DFT results

ordered Sn0.25Ge0.75Te [Cmc2_1, #36]; DFT (LDA) (remark: doubtful: it includes the strain energy of another functional's geometry); excess enthalpy over a mechanical mixture of Pnma SnTe and Pnma GeTe 53.09 meV atom⁻¹